VWSn in I4/mmm, (101) surface, 9.4 Å film by hybrid DFT (HSE06) -> calculated band gap 0.00 eV
HfCo2Ga5 in I4/mmm, (100) surface, 3.9 Å film by DFT (r2SCAN) -> γ_surf 1.60 J m⁻²
Hf4ZnN2 in P2_1/m, Hf_Zn (q = 0) defect, 28-atom cell by DFT (PBEsol) -> N(E) within ~0.4 eV of EF 0.412 states/eV per atom
Au5Cu4(001) slab in I4/mmm, 5.5 Å film by DFT (r2SCAN) -> γ_surf 1.31 J m⁻²
Hf3Si2 in P4/mbm, Nb_Si defect, 1 in 12 by hybrid DFT (HSE06) -> N(E) within ~0.4 eV of EF 0.461 states/eV per atom
β-KP2SbSe6, Ba_K defect, 1 in 4 by r²SCAN+rVV10 -> calculated widest band gap in the vicinity of the Fermi level 1.179 eV, calculated HOMO-LUMO gap 0.559 eV
cubic double perovskite Cs2KInCl6(110) slab, 7.7 Å film by hybrid DFT (HSE06) -> γ_surf 0.15 J m⁻²
Cd2ZnTe3 in P1, V substituting for Zn (site 2 of 2), 1 in 4 by hybrid DFT (HSE06) -> calculated widest band gap in the vicinity of the Fermi level 1.169 eV, calculated HOMO-LUMO gap 1.169 eV, net spin magnetisation per cell 3 Bohr magnetons, maximum spin magnetic moment on a single atom 2.708 Bohr magnetons
Sb6SeTe8 in C2/m by r²SCAN+rVV10 (remark: doubtful: the gap is so narrow that the bands may be inverted) -> electron band mass 0.10 m0
LaCoC2(010) slab in Cc, 10.8 Å film by AM05 -> electron affinity (EA) 2.51 eV
TaFeRhZn in F-43m, Sn_Ta defect, 1 in 8 by DFT (r2SCAN) -> lattice parameter a 6.030 Å, average bond length at the dopant site (8 nearest neighbors) 2.627 Å, relative change in volume per atom 0.494 %
CuI2Br in P2_1/m by DFT (LDA) -> electron band mass 1.83 m0
CoNbGe2(100) slab in P4/nmm, 3.7 Å film by DFT (LDA) -> work function 4.58 eV
NiCu2Zn3 in P4/mmm, (110) surface, 5.6 Å film by DFT (r2SCAN) -> average nearest-neighbor distance ⟨dNN⟩ 2.487 Å, vertical distance between the film's topmost and bottommost nuclei 3.911 Å, minimum atomic pair distance r_min 2.396 Å
NbRu3Co2Al4 in P4mm, neutral Ru vacancy (next to 8 Al, 2 Co and 4 Ru), 40-atom cell, from the pure elements by DFT (r2SCAN) -> E_f 1.75 eV
InAlBP3(110) slab in Pmn2_1, 10.5 Å film by DFT (r2SCAN) -> electron affinity (EA) 4.31 eV
Ca2Pb4Te2Se3S in Pmmm by DFT (PBEsol) -> optical absorption threshold at 10 per micron 1.535 eV, optical reflectivity at a wavelength of 589 nm 47.31 %, refractive index at a wavelength of 589 nm 4.773, imaginary refractive index (589 nm) 1.706, refractive index at a wavelength of 193 nm 0.864, imaginary refractive index (193 nm) 1.842
Nb2VW9 in Immm by DFT (r2SCAN) -> θD^el 365.5 K
PtPdIn(010) slab in C2/m, 8.2 Å film by MS0 -> N(E) within ~0.2 eV of EF 0.460 states/eV per atom
Pb6SnSe4Te3 in Cm, V_Te (q = 0) defect (site 3 of 3), 42-atom cell, from the pure elements by PET-OMAD-S (machine-learned potential) -> E_f 1.80 eV
GaAlAsSb(11-20) slab in R3m, 6.3 Å film by DFT (PBEsol) -> electron affinity (EA) 4.91 eV
MgCd2STe2 in P3m1, Hg_Cd defect (next to 3 S and 1 Te), 1 in 8 by hybrid DFT (HSE06) -> calculated widest band gap in the vicinity of the Fermi level 1.083 eV, calculated HOMO-LUMO gap 1.083 eV
Pd2Zn5 in P4/mbm by MACE-MPA-0 (machine-learned potential) -> volume 15.5 Å^3/atom
In7Ag in P-6m2 by hybrid DFT (HSE06) -> formation energy per atom 0.03 eV per atom
PtPbAsO6 in P312, O_i (q = 0) defect, 27-atom cell by r²SCAN+rVV10 -> N(E) within ~0.4 eV of EF 0.182 states/eV per atom
TaCoAl2(110) slab in P4/mmm, 10.0 Å film by DFT (LDA) (remark: doubtful: it includes the strain energy of another functional's geometry) -> γ_surf 2.66 J m⁻²
TaPt5(010) slab in Cmmm, 11.8 Å film by MACE-MPA-0 (machine-learned potential) -> γ_surf 1.53 J m⁻²
TlAu3O6 in C2/m by r²SCAN+D3(BJ) -> formation energy per atom -0.37 eV per atom
HfTe in P-6m2, Hf_i (q = 0) defect, 36-atom cell by SOGGA11 -> N(E) within ~0.4 eV of EF 0.359 states/eV per atom
Hf4FePt in P4/mcc, Os_Fe defect, 1 in 4 by DFT (LDA) -> N(E) within ~0.4 eV of EF 1.067 states/eV per atom
VOF3 in P2_1/c, two-dimensional crystal, 1 layer by HISS -> ionisation energy 12.09 eV
BaPbCl4 in P4/mmm by PET-OMat-S (machine-learned potential) -> incompressibility 33 GPa